Computed values

Sc6RuTe2 (P31m, trigonal), Y_Sc (11-fold site), 1/18 substitution
functional: r2SCAN+SOC
remark: doubtful: it includes the strain energy of another functional's geometry
energy of substitution: -0.25 eV